Crystal & Space group & Functional & Result \\
\hline
ScRh$_{4}$PdGa$_{2}$ & P4/mmm & r2SCAN & average Bader charge of Sc 1.58 e; average Bader charge of Rh -0.59 e; average Bader charge of Pd -0.16 e; average Bader charge of Ga 0.46 e \\
RbSr$_{2}$NbO$_{5}$ & Immm & r2SCAN & electron m* (∥ a) 0.79 mₑ; electron mass parallel to the c-axis 2.2 mₑ; m$_{e}$*[010] 5.7 mₑ \\
K$_{3}$CmF$_{8}$ & I4/mmm & r2SCAN & ΔH$_{f}$ -3.04 eV/atom \\
TaNb6Ga & Pm-3 & r2SCAN & unscreened intraband plasma energy 3.05 eV; lowest bulk plasmon energy 20.54 eV; localised surface plasmon Q factor (−ε$_{1}$/ε$_{2}$) for 633 nm light 0.18; total solar absorptance of an opaque surface 33 %; daylight transmission at 10 nm thickness 16 %; average imaginary part of the interband relative permittivity (800–2500 nm) 78 \\
TaNbRhAu & P4mm & r2SCAN & main component V$_{zz}$ of the EFG tensor at Ta 8.12 ×10²¹ V/m²; quadrupole asymmetry parameter for tantalum 0.00; magnitude of e²qQ/h at the Ta site 623 MHz; position of the highest-frequency peak in the tantalum NQR spectrum 133 MHz; main component V$_{zz}$ of the EFG tensor at Nb 1.53 ×10²¹ V/m²; quadrupole asymmetry parameter for niobium 0.00 \\
Hf$_{2}$Co$_{2}$Sn & Cmmm & r2SCAN & plasma frequency ω$_{p}$ 3.23 eV; root-mean-square Fermi velocity 3.42 ×10⁵ m/s; product of resistivity and mean free path 18.1 ×10⁻¹⁶ Ω m²; minimum plasma energy ħω_p 1.81 eV; highest plasma frequency ω$_{p}$ in any direction 4.18 eV; electrical resistivity times electron mean free path (ρ·λ) for transport along the best axis 11.8 ×10⁻¹⁶ Ω m² \\
triclinic MnAgLi$_{2}$Br$_{6}$ & #1 & r2SCAN+U+rVV10 & m(Ag) -0.22 μ_B; m(Mn) 4.35 μ_B \\
Mo2Ni6Cu & P42/mnm & r2SCAN & imaginary part of the interband dielectric function at 3 eV 27; imaginary part of the interband dielectric function at 5 eV 6.7 \\
BaSrNiGe & R3m & r2SCAN+rVV10 & main component V$_{zz}$ of the EFG tensor at Ba -8.85 ×10²¹ V/m²; quadrupole asymmetry parameter for barium 0.00; magnitude of e²qQ/h at the Ba site 50.5 MHz; position of the highest-frequency peak in the barium NQR spectrum 25.3 MHz; main component V$_{zz}$ of the EFG tensor at Sr -0.54 ×10²¹ V/m²; quadrupole asymmetry parameter for strontium 0.00 \\
cubic IrK$_{2}$RbH$_{6}$ & #225 & r2SCAN & E$_{coh}$ (SOC) 2.73 eV/atom \\
BaAg$_{2}$SiTe$_{3}$S & Cm & r2SCAN+rVV10 & theoretical density 5.61 g/cm³ \\
C$_{14}$H$_{16}$N$_{6}$O$_{2}$ & Cc & r2SCAN+rVV10 & effective mass of electrons 22.00 mₑ \\
SrPd$_{2}$GeSi & P4/nmm & r2SCAN & width of the photon-energy range with hyperbolic dispersion 0.00 eV; average imaginary part of the interband relative permittivity (800–2500 nm) 40 \\
Cu$_{2}$GaAl$_{2}$ & Pmmn & r2SCAN & optical absorption per unit volume of a small spherical particle in water between 400 and 700 nm 8.3 μm²/μm³; optical absorption per unit volume of a small spherical particle in water between 700 and 1350 nm 4.4 μm²/μm³ \\
ScAuGaAl & Pmmm & r2SCAN & plasma frequency ω$_{p}$ 6.08 eV; root-mean-square Fermi velocity 8.24 ×10⁵ m/s; product of resistivity and mean free path 11.4 ×10⁻¹⁶ Ω m²; minimum plasma energy ħω_p 5.92 eV; highest plasma frequency ω$_{p}$ in any direction 6.33 eV; electrical resistivity times electron mean free path (ρ·λ) for transport along the best axis 10.4 ×10⁻¹⁶ Ω m² \\
TiSn & Pnma & HSE06 & calculated energy gap 0.00 eV \\